PBE+D3(BJ) run on CdCl2-type NiI2 (R-3m), sheet, 3 layers (remark: not the ground state) finished: magnetic moment = 0.7 μB per atom
MACE-MPA-0 (machine-learned potential) run on TiMn2Sn (Ama2) finished: lowest optical phonon at the zone centre (negative if imaginary) = 50.35 cm⁻¹